Calculated properties

- CSi3 (P-4m2): DFT (r2SCAN) (remark: doubtful: it includes the strain energy of another functional's geometry) formation energy 0.23 eV/atom
- HfMnCo (Imma): SevenNet-0 (machine-learned potential) (remark: not the ground state) volume 14.0 Å³/atom
- CSi3O8 (P3m1): MACE-MPA-0 (machine-learned potential) lowest optical phonon at the zone centre (negative if imaginary) -200.7 cm⁻¹
- Fe2S3 (iron(III) sulfide) (R-3c), +1.5% strain applied along the [0001] axis: DFT-PBE (remark: doubtful) density of states within about 0.2 eV of the Fermi level 0.563 states/eV per atom